Simulation summary

diamond cubic Si (space group Fd-3m), Sn on Si's site next to interstitial Si, charge +1, spin 1/2, about Cs symmetry, nucleus: Si with 3 Si at 2.33 to 2.34 Å and 1 Sn at 2.53 Å, 4.7 Å from the atom with the most spin
functional: hybrid DFT (HSE06)
remark: this charge is never the stable one; the isotropic part lacks core polarization
A_iso(²⁹Si): -33.1 MHz
A_dip(²⁹Si) (A∥ = A_iso + 2A_dip): -1.81 MHz

beta-trisilicon tetranitride (space group P6₃/m), pair made of carbon replacing nitrogen and an oxygen interstitial, charge +2, spin 1/2, on the N site with 3 Si at a mean 1.73 Å, about C1 symmetry, nucleus: Si with 3 N at 1.70 to 1.72 Å and 1 C at 1.85 Å, 1.85 Å from the atom with the most spin
functional: r²SCAN on HSE06 geometries
remark: the isotropic part lacks core polarization
A_iso(²⁹Si): 41.6 MHz
A_dip(²⁹Si) (A∥ = A_iso + 2A_dip): 2.66 MHz

sinoite (disilicon dinitride oxide), pair made of carbon replacing nitrogen and an oxygen vacancy defect, charge 0, spin 1/2, about C1 symmetry, nucleus: Si with 2 N at 1.76 to 1.77 Å and 1 C at 1.84 Å, 1.84 Å from the atom with the most spin
functional: PBEsol on HSE06 geometries
remark: the isotropic part lacks core polarization
A_iso(²⁹Si): 26.0 MHz
A_dip(²⁹Si) (A∥ = A_iso + 2A_dip): 0.86 MHz

4H-carborundum, pair made of magnesium replacing silicon and a hydrogen interstitial, 4H polytype, charge 0, spin 1/2, on the quasi-cubic site of Si, about C1 symmetry, nucleus: Si with 4 C at 1.86 to 1.91 Å, 1.87 Å from the atom with the most spin
functional: DD-PBE0 on HSE06 geometries
remark: the isotropic part lacks core polarization
A_iso(²⁹Si): 21.6 MHz
A_dip(²⁹Si) (A∥ = A_iso + 2A_dip): 0.25 MHz

α-quartz SiO2 (space group P3221), Ge on Si's site next to interstitial O, charge -1, spin 1/2, about C1 symmetry, nucleus: Si with 4 O at 1.60 to 1.62 Å, 4.25 Å from the atom with the most spin
functional: r²SCAN on HSE06 geometries
remark: the isotropic part lacks core polarization
A_iso(²⁹Si): 2.00 MHz
A_dip(²⁹Si) (A∥ = A_iso + 2A_dip): -0.08 MHz